We ran ωB97X-D3(BJ) on the gas-phase oxidative addition RhCp(CO) + H2 → RhH2Cp(CO) and found that its ΔS_r(T = 298 K, P = 1 bar) is -131.0 J/(mol K) and its change in zero-point energy on reaction is 20.9 kJ/mol.

We ran ωB97M-V/C-PCM//B3LYP-D4 on the aqueous cleavage of the Si-H bond of SiH(SiH3)2-H (a cluster model of silicon) by HF2⁻ (no further explicit waters, etchant at 1 mol/L, associative path) (remark: this method missed its lab check; with so few waters the separated reactants lie too high, so the etchant seems too reactive) and found that its free energy of the pre-reaction complex with respect to the isolated reactants at 25 °C is 24.7 kJ/mol, its relative Gibbs energy of TS1 (Si-F formation, 25 °C, separated reactants taken as zero) is 77.4 kJ/mol, its Gibbs free energy change for forming the intermediate adduct from the separated reactants at 25 °C is 50.7 kJ/mol, its free energy of the Si–H cleavage/H-transfer transition state TS2 at 25 °C relative to the reactants at infinite separation is 66.7 kJ/mol and its ΔG of the product complex vs. separated reactants (25 °C) is -61.6 kJ/mol.

We ran PBE0-D3(BJ)//ωB97X-D3(BJ) on the gas-phase dissociative ionization e⁻ + BH3(SMe2) → BH2(SMe2)⁺ + H + 2 e⁻ (remark: not checked against measurements) and found that its thermochemical onset at 0 K is 9.82 eV.

When an antipolar Pbca HfO2 (100) slab in vacuum (6 cation layers) (indexed on a 10.0 × 5.2 × 5.0 Å cell, with 2 × (O replaced by NH) on each face per 26 Å² cell) is calculated with one-shot HSE06 on r2SCAN+rVV10 orbitals and geometries (remark: not checked against measurements; sensitive to the arrangement of H; the k-mesh can miss a band edge), the IP (average of both sides) is 6.22 eV, the electron affinity referenced to the mean vacuum level of the two surfaces is 1.55 eV and the calculated energy gap (counting any surface states) is 4.7 eV.

When Co(Me-amd)2 adsorbed on Co(0001) (Me-amd: N,N'-dimethylacetamidinate) is calculated with rev-vdW-DF2 (remark: this method missed its lab check on binding energies), the harmonic Gibbs free energy of adsorption at 10 Pa and 200 °C is -1.41 eV, the harmonic Gibbs free energy of adsorption at 10 Pa and 300 °C is -0.98 eV and the harmonic Gibbs free energy of adsorption at 10 Pa and 400 °C is -0.56 eV.

When Hf_Mg in normal spinel MgAl2O4 (in the growth that favours it most, with chemical potentials relative to the elements of -0.85 eV for Hf and -0.96 eV for Mg) is calculated with r2SCAN with HSE06 band edges (remark: not checked against measurements), the defect formation energy at the valence band maximum (q = +2) is -7.32 eV, the defect formation energy at the valence band maximum (q = +1) is -1.41 eV, the defect formation energy at the valence band maximum (q = 0) is 5.38 eV and the defect formation energy E^f for a mid-gap Fermi level is -0.14 eV.

When a C atom (bonded to 3 H and N; one of 10 alike) of intact adsorbed Ta(NMe2)5 on clean Si(100)-p(2×2) with buckled dimers (coverage 0.85 per nm²) is calculated with r2SCAN+rVV10 (remark: partly dissociated, with a bond stretched by over 18%; at best metastable, as a reacted form is lower), the minimum C–H bond length is 1.09 Å, the largest bonded C–H distance is 1.10 Å, the carbon–nitrogen bond length is 1.46 Å and the height relative to the topmost heavy atom of the surface before adsorption is 2.6 Å.

We ran HSE06 (relaxed in HSE06) on a single N-for-O substitution in a low-density model of amorphous InGaZnO4 at 4.75 g/cm³ (at an O site originally bonded to Ga at 1.82 Å, In at 2.15 Å, In at 2.16 Å) (remark: a learned potential made the glass; not checked against measurements, and a related check on crystals missed; one site in one model) and found that its reaction energy ΔE for V_O (charge 0) + ½N2 → filled site (charge -1) with E_F at the conduction band minimum (negative if favourable) is 0.07 eV and its reaction energy ΔE for V_O (charge +2) + ½N2 → filled site (charge -1) with E_F at the conduction band minimum (negative if favourable) is -0.51 eV.

We ran HISS on Hf on In's site with added H near the interface of amorphous Al2O3 on amorphous In3GaZn2O8 (2.4 Å into the amorphous In3GaZn2O8 from interface 1) (remark: one site in one model; not checked against measurements) and found that its E_reaction (passivation, H2 reservoir) at E_F = E_midgap of amorphous In3GaZn2O8, negative for exothermic is -1.95 eV.

We ran PBEsol on r2SCAN geometries on the model's only Mo atom bonded to nine Mo and two O in the electrode in a stack of Mo(110)/a-SiO2/Mo(110) (+1.8 O/nm²) (remark: atoms' shifts narrowly missed their lab check; one small model of the interface; the stack has a lower, rebuilt form) and found that its Mo 3d binding-energy shift in the initial-state approximation with respect to the mean peak position in the electrode interior is 0.44 eV.

When 2,2,6,6-tetramethyl-3,5-heptanedione (enol) adsorbed on Mo(110), with half a layer of O in threefold hollows (2×1) (coverage 0.55 per nm², intact) is calculated with vdW-DF2 (remark: at best metastable, as a reacted form is lower in r2SCAN+rVV10), the shortest bond length between an O atom of the adsorbate and an Mo atom of the surface is 2.39 Å.

We ran r2SCAN+rVV10 on a free-standing (010) slab of polar orthorhombic (Pca21) Hf0.5Zr0.5O2 with 4 cation layers (polar axis c, Hf and Zr in alternate planes, bare) (remark: not checked against measurements; the k-mesh can miss a band edge) and found that its EA (bulk band edge, mean of both faces) is 3.14 eV.

We ran one-shot HSE06 on r2SCAN+rVV10 orbitals and geometries on a free-standing (001) slab of polar orthorhombic (Pca21) ZrO2 with 6 cation layers (polar axis c, 1×2 cell, with 1 × (O²⁻ added on the positive face and O²⁻ taken off on the negative face) per 53 Å² cell) (remark: not checked against measurements; the k-mesh can miss a band edge) and found that its ionization potential (IP) on the positive-polarization side is 7.66 eV, its ionisation energy at the polarisation's negative face is 8.27 eV, its electron affinity (EA) on the face with positive polarisation charge is 3.10 eV, its χ (P⁻ surface) is 3.70 eV and its calculated energy gap (counting any surface states) is 4.6 eV.

When the gas-phase dissociative ionization e⁻ + TiF3(NMe2) → TiF3 + NMe2⁺ + 2 e⁻ is calculated with PBE0-D3(BJ)//ωB97X-D3(BJ) (remark: not checked against measurements; a ground state's spin is unsure; the ion is taken intact, though it has a lower isomer), the thermochemical onset at 0 K is 11.76 eV.

When an isolated system of one neutral helium atom and one neutral strontium atom (lowest electronic state found, classical scattering by the repulsive part of the potential, by centre-of-mass energy) is calculated with scalar-relativistic MP2 (remark: not checked against measurements), the momentum-transport cross section for collisions at 100 eV is 1.71 Å², the momentum-transport cross section for collisions at 300 eV is 0.811 Å², the momentum-transport cross section for collisions at 1000 eV is 0.299 Å² and the momentum-transport cross section for collisions at 3000 eV is 0.103 Å².

When NH3 adsorbed on a full inhibitor layer of bis(dimethylamino)dimethylsilane (bound by SiMe2(NMe2)2 + H* → SiC4H12N* + C2H7N; 2.1 per nm²) on a-SiO2 with a surface OH coverage of 4.1 per nm² (1.45 nm² cell) is calculated with rev-vdW-DF2//r2SCAN+rVV10 (remark: r2SCAN+rVV10 missed its lab check on layers' densities and losses; one patch of a glass that a learned potential made; the slab has a lower form), the E_ads of the molecule (negative = bound) is -0.31 eV.

When TiO2 with a rutile-type crystal structure ((110) film strained 50% of the way to the lattice of RuO2, space group Cmm2, the ideal rutile cell's axes a ≤ b) is calculated with r2SCAN+rVV10 (remark: not checked against measurements), the cell parameter a is 4.537 Å, the length of lattice vector b is 4.537 Å, the lattice constant c is 3.028 Å, the volume per formula unit is 31.17 Å^3 and the largest absolute difference between a cell angle and 90° is 0.3 °.

When a Ga atom (bonded to 5 O; 2.64 Å from the defect) at interstitial H (charge +1; as a hydroxyl; nearest metals Ga at 2.3 Å, Ga at 2.6 Å, Ga at 2.6 Å, Ga at 2.7 Å and Ga at 2.9 Å) in amorphous In-Ga oxide (In:Ga = 1:5) is calculated with r²SCAN (remark: not checked against measurements; a learned potential made the glass; without the cell's charged background, about 0.2 eV higher per unit of positive charge; with the core hole its sign may differ), the Ga 1s binding energy shift without final-state effects, relative to the Ga average in the defect-free film is 0.29 eV and the initial-state contribution to the Ga 1s binding energy shift, referenced to the same atom with no defect present is 0.35 eV.

We ran RPBE-D3//r2SCAN+rVV10 on C2H6 adsorbed on AlN(0001), with NH2 on three in four of the top Al atoms and NH3 on the rest (coverage 1.00 per nm², intact) (remark: not checked against measurements; the slab has an unscreened polarization field) and found that its E_slab+ads − E_slab − E_ads,free is -0.23 eV.

When a 7-layer stack of BN in Ab Bc Ca Ab Bc Ca Ab stacking (sites lettered from the bottom, anions in capitals) is calculated with LDA (remark: not checked against measurements; the LDA lacks long-range dispersion), the interlayer binding energy per interface is 10.26 meV/Å².

We ran transition-state theory on rev-vdW-DF2//r2SCAN+rVV10 (no better than guessing on published processes) on the initial uptake of Mo(C6H6)2 after the inhibitor bis(dimethylamino)dimethylsilane (100 Pa; a full layer wherever it stays) on bare TiN(100) versus amorphous SiO2 with 4.1 OH per nm² (precursor at 10 Pa) (remark: this method missed its lab check on sticking probabilities; first steps on ideal surfaces, not a film's selectivity; one patch of a glass that a learned potential made; the slab has a lower form; this approach missed its lab check on selectivity; uptake on SiO2 is rough; uptake on TiN(100) is rough) and found that its log10(rate on TiN(100) / rate on SiO2) at 150 °C is 15.3 and its log10(rate on TiN(100) / rate on SiO2) at 250 °C is 11.8.

We ran DD-r2SCAN on a vacancy of Si in zinc-blende SiGe (F-43m) (an ordered alloy, net spin 2 μB at charge -2 and 1 μB at charge -3) (remark: the spin is unsure; from an extrapolated curve; such barriers missed their lab check, and real ones can be far lower) and found that its classical barrier to hole trapping by the defect in charge state -3, from configuration-coordinate curves is 2.30 eV.

We ran PBEsol on r2SCAN geometries on substitutional W solute on the Ir site at a coherent (111) twin boundary in cubic Ir (Fm-3m) (remark: not checked against measurements; the reference site may not be converged) and found that its ΔE_seg (site adjacent to the fault plane, nearest position, negative = segregation favored) is -0.106 eV and its segregation energy at the lowest-energy site near the fault (negative = bound) is -0.126 eV.

We ran HSE on cubic MgIn3 (Pm-3m) (remark: not checked against measurements) and found that its ρ₀λ product (constant mean free path approximation) is 9.44 ×10⁻¹⁶ Ω m².

We ran PBEsol on r2SCAN+rVV10 geometries on a proton bound to O at the 180° domain wall on (010) in polar orthorhombic (Pca21) Hf0.5Zr0.5O2 (with the tetragonal pattern reversed and the polar layers in register, which is locally Pbca, cations ordered in planes that alternate along c, charge +1, defect at (0.25, 0.75, 0.25) of the non-polar parent's cell, 3-fold O site, one defect per 53 Å² of wall) (remark: not checked against measurements; uncorrected for its images' field, which can attract the wall) and found that its defect–domain-wall binding energy (positive = attractive) is 0.017 eV and its magnitude of the defect energy difference between the two domains is 0.000 eV.

When an In atom (with a share of the trapped electrons; neighbours O at 2.11, 2.15 and 2.20 Å; nearest metal Ga at 2.62 Å; 1.71 Å from the defect) at an O vacancy (charge 0; the missing O was bonded to 2 In and 1 Ga; nearest metals Ga at 1.5 Å, In at 1.7 Å, In at 2.7 Å, Ga at 3.1 Å and Ga at 3.2 Å) in amorphous In-Ga-O with In:Ga = 1:1 is calculated with r²SCAN (remark: not checked against measurements; a learned potential made the glass; with the core hole its sign may differ), the In 1s binding energy shift without final-state effects, relative to the In average in the defect-free film is 0.44 eV and the initial-state contribution to the In 1s binding energy shift, referenced to the same atom with no defect present is 0.59 eV.

We ran rev-vdW-DF2 on the formation of SiI* and an adsorbed fluorine atom from SiFI* on silicon-terminated C49-type TiSi2(021) (Miller indices for a < c < b) and found that its F–Si distance in the transition state, breaking bond is 2.12 Å, its modulus of the imaginary harmonic frequency of the transition structure on a rigid slab is 175 cm^-1, its net Bader charge of the adsorbate at the transition state is -0.71 e and its ZPE correction to E_a,fwd is -0.03 eV.

When an O atom (neighbours Zn at 1.96 Å (which has 5 O), In at 2.05 Å (5 O), In at 2.07 Å (5 O)) in a-InGaZnO (In:Ga:Zn = 3:1:2) (defect-free, quenched sample 4, 1 eV broadening, energy scale calibrated to ZnO's measured peak) is calculated with r2SCAN with half a core hole (remark: not checked against measurements; a learned potential made the glass), the σ_peak (O K-edge absorption, 1st of 3 peaks) is 0.98 Mb, the O K-edge absorption cross section at the 2nd of 3 peaks is 0.78 Mb and the peak absorption cross section σ_peak at the oxygen K edge (3rd peak out of 3) is 0.49 Mb.

We ran r2SCAN (VASP) on selenium occupying the silicon site at a fault with the (4,1) stacking sequence on the (0001) plane of hexagonal SiC (P6_3mc) (4H polytype, Zhdanov numbers counted towards the Si face, charge 0) (remark: not checked against measurements; a lower structure may be missing) and found that its stacking-fault segregation energy (site closest to the fault plane, bulk k-site reference, negative if favorable) is 0.073 eV and its energy of segregation from the cubic site of the bulk crystal to the preferred site close to the fault (negative when bound) is -0.007 eV.

When the reaction Mo(C6H6)2 → C12H11Mo* + H* (by C-H scission) on bare Ru(0001) (1.01 nm² cell) is calculated with r2SCAN+rVV10 (remark: this method missed its lab check on barriers; crowded by its periodic images; the adsorbed molecule has a nearly broken bond), the activation energy E_a referenced to the adsorbed state is 1.10 eV.

When Zn_Ga in beta-Ga2O3 (charge 0, spin 1/2, on the Ga site with 4 O at a mean 1.84 Å, about Cs symmetry, nucleus: Ga with 6 O at 1.92 to 2.08 Å, 2.05 Å from the atom with the most spin, mean of 2 alike) is calculated with r2SCAN on HSE06 geometries (remark: the isotropic part lacks core polarization; in a test radical the isotropic part was over 25% off the all-electron value), the Fermi contact term for ⁶⁹Ga is -51.0 MHz and the dipolar hyperfine coupling T(⁶⁹Ga) (A∥ = A_iso + 2T) is -0.90 MHz.

We ran HSE on polar orthorhombic (Pca21) HfO2 with Ce on 6.25% of the cation sites, with the dopants filling adjacent cation planes in turn, normal to the polar phase's c axis (stress-free, Hf30Ce2O64 cell, single domain, axis 1 the long one and 3 along the polarization as counted from fluorite) (remark: not checked against measurements) and found that its piezoelectric strain coefficient d33 is -1.8 pm/V, its piezoelectric strain coefficient d31 is -4.0 pm/V, its piezoelectric strain coefficient d32 is -1.6 pm/V, its piezoelectric strain coefficient d15 is -3.4 pm/V, its piezoelectric strain coefficient d24 is 5.6 pm/V and its d33,f of a substrate-clamped film along the c axis is -3.40 pm/V.